DFT results

Task: estimate the rev-vdW-DF2//r²SCAN+rVV10 result for the reaction O-H* + MoO2Cl2 → O-MoO2Cl* + HCl at a full inhibitor layer of bis(dimethylamino)dimethylsilane (bound by SiMe2(NMe2)2 + H* → SiC4H12N* + C2H7N; 1.8 per nm²) on amorphous Al2O3 with 7.2 OH per nm² (1.11 nm² cell) (remark: not checked against measurements; one patch of a glass that a learned potential made; the slab has a lower form).
Answer: ΔE‡ relative to the separated reactants -0.14 eV, activation barrier relative to the adsorbed state 1.06 eV, reaction energy from the separated reactants to the adsorbed products -0.66 eV and net reaction energy with reactants and products at infinite separation -0.54 eV

Q: What does r²SCAN+rVV10 give for the reaction Ru(EtCp)2 → C14H17Ru* + H* (by C-H scission; Ru(EtCp)2 = bis(ethylcyclopentadienyl)ruthenium) at a full inhibitor layer of C6H6 (bound by C6H6 → C6H6*; 2.5 per nm²), less one molecule per cell, on Ru (0001), bare (cell footprint 1.57 nm²) (remark: not checked against measurements; the inhibitors move aside, over an unknown barrier)?
A: The ΔE‡ relative to the separated reactants is 0.13 eV, the activation barrier relative to the adsorbed state is 1.09 eV, the change in transition-state energy on inhibition, inhibited minus uninhibited, most favourable site on each surface is 2.43 eV and the reaction energy from the separated reactants to the adsorbed products is -1.40 eV.

Q: What does r²SCAN+rVV10 give for the reaction Hf(NMe2)4 → C8H23HfN4* + H* (by C-H scission; Hf(NMe2)4 = tetrakis(dimethylamido)hafnium) at a full inhibitor layer of butylphosphonic acid (bound by BuPO3H2 → PC4H10O3* + ½ H2; 5.9 per nm²), less one molecule per cell, on Mo (110), bare (cell footprint 1.54 nm²) (remark: not checked against measurements; a structure isn't fully relaxed; from a constrained structure, not a true saddle; the inhibitors move aside, over an unknown barrier; the reference layer relaxed to a lower form)?
A: The ΔE‡ relative to the separated reactants is 6.45 eV, the activation barrier relative to the adsorbed state is 7.08 eV and the change in transition-state energy on inhibition, inhibited minus uninhibited, most favourable site on each surface is 9.69 eV.

Task: estimate the r²SCAN+rVV10 result for the reaction [C2H3O2]* + Ru(dmbd)(CO)3 → [C2H3O2]Ru(dmbd)(CO)2* + CO (Ru(dmbd)(CO)3 = tricarbonyl(2,3-dimethylbutadiene)ruthenium) at a full inhibitor layer of acetic acid (bound by AcOH + OH* → C2H3O2* + H2O; 3.4 per nm²) on amorphous SiO2 with 4.1 OH per 100 Å² of surface (cell footprint 1.45 nm²) (remark: not checked against measurements; an unconfirmed saddle; one patch of a glass that a learned potential made; the slab has a lower form).
Answer: ΔE‡ relative to the separated reactants 0.94 eV and activation barrier relative to the adsorbed state 1.72 eV

Task: estimate the HSE06-D3(BJ)//r²SCAN+rVV10 result for the reaction Si-H* + RuO4 → Si-(RuO4·H)* on (0001) face of beta-Si3N4 carrying 6.0 silicon-hydrogen bonds and 6.0 NH groups per square nanometre (cell footprint 1.50 nm²) (remark: r2SCAN+rVV10 missed its lab check on barriers).
Answer: ΔE‡ relative to the separated reactants -0.26 eV

Task: estimate the optB88-vdW//r²SCAN+rVV10 result for the reaction [I]* + HfCp(NMe2)3 → NMe2* + [I]Hf(C5H5)(NMe2)2 (HfCp(NMe2)3 = (cyclopentadienyl)tris(dimethylamido)hafnium) at a full inhibitor layer of iodoethane (bound by EtI → C2H5* + I*; 1.7 per nm²) on amorphous HfO2 with 6.7 OH per nm² (1.19 nm² cell) (remark: not checked against measurements; from a constrained structure, not a true saddle; one patch of a glass that a learned potential made).
Answer: ΔE‡ relative to the separated reactants -0.01 eV and activation barrier relative to the adsorbed state 1.27 eV

Q: What does rev-vdW-DF2//r²SCAN+rVV10 give for the reaction Mo(C6H6)2 → Mo(C6H6)* + C6H6* at a full inhibitor layer of acetic acid (bound by AcOH → C2H3O2* + ½ H2; 7.4 per nm²), less one molecule per cell, on W (110), bare (cell footprint 1.48 nm²) (remark: not checked against measurements; a lower path may exist; a structure isn't fully relaxed; a surface atom is drawn up, over an unknown barrier; from a constrained structure, not a true saddle; the inhibitors move aside, over an unknown barrier)?
A: The ΔE‡ relative to the separated reactants is 8.46 eV and the change in transition-state energy on inhibition, inhibited minus uninhibited, most favourable site on each surface is 11.58 eV.

Task: estimate the rev-vdW-DF2//r²SCAN+rVV10 result for the reaction RuO4 → RuO3* + O* at a full inhibitor layer of methanesulfonic acid (bound by MeSO3H → CH3SO3* + ½ H2; 5.4 per nm²), less one molecule per cell, on Cu (111), bare (cell footprint 1.48 nm²) (remark: not checked against measurements; the inhibitors move aside, over an unknown barrier; the reference layer relaxed to a lower form).
Answer: ΔE‡ relative to the separated reactants 0.02 eV, activation barrier relative to the adsorbed state 1.25 eV, change in transition-state energy on inhibition, inhibited minus uninhibited, most favourable site on each surface 1.81 eV and reaction energy from the separated reactants to the adsorbed products -0.26 eV

Task: estimate the rev-vdW-DF2//r²SCAN+rVV10 result for the reaction [C4H9S]* + Zr(NMe2)4 → NMe2* + [C4H9S]Zr(NMe2)3 (Zr(NMe2)4 = tetrakis(dimethylamido)zirconium) at a full inhibitor layer of butanethiol (bound by BuSH → C4H9S* + ½ H2; 5.6 per nm²), less one molecule per cell, on clean TiN(100) surface (cell footprint 1.78 nm²) (remark: not checked against measurements; a higher saddle may lie on the way; from a constrained structure, not a true saddle; the reference layer relaxed to a lower form).
Answer: ΔE‡ relative to the separated reactants 2.99 eV

Q: What does r²SCAN on r²SCAN+rVV10 geometries give for the reaction Si-O + HCl → Si-Cl + H-O of one molecule with one Si-O bond in fluorosilicate glass (SiOF) with 7% F (modelled as Si36F8O68) (at one 1.62 Å bond picked for a low transition state, with the attacked Si bonded to 4 O, and the leaving O to 2 Si at an angle of 131° to the bond) (remark: barely checked against measurements; the glass is a bond-switching model; probably about 0.2 eV too low, to judge by coupled cluster on molecules; leaves out any barrier to the bond's final parting; a higher saddle may lie on the way)?
A: The energy of the transition state with respect to the separated reactants (free molecule and glass) is 1.09 eV and the activation energy E_a from the lowest-energy pre-reaction state at the bond is 1.20 eV.